Simulation summary

formula, symmetry, system, functional, remark, result
Ca8TiNb6MoO24(O2)4, P1, no spin, r²SCAN, -, volume per atom 14.0 Å^3/atom
Sn2Er2O7 pyrochlore, -, -, derived from a search for surface states (r2SCAN), a learned potential puts a cut that couldn't be used 0.39 J/m² lower; 4f levels left out, surface band gap as a percentage of the bulk gap at the semi-local level 44 %
trigonal GaFe4Mn, P3m1, -, r²SCAN, -, energy above the lowest-energy combination of other phases 49 meV/atom; density of states at the Fermi energy 0.64 per eV per atom
rhombohedral Zr5SrRa4O15, R-3m, (12-35) facet, r²SCAN, -, γ_surf 1.42 J/m²